r2SCAN run on Mn3Co8Si5(211) in Pm-3m finished: specific surface energy = 2.55 J/m2
r2SCAN run on BaTbAgS3(11-2) in C2/m finished: specific surface energy = 0.57 J/m2
r2SCAN+rVV10 run on K2PtC2(21-30) in P-3m1 finished: specific surface energy = 0.47 J/m2
r2SCAN run on Tl4Nb4O13(111) in Pmma finished: specific surface energy = 0.69 J/m2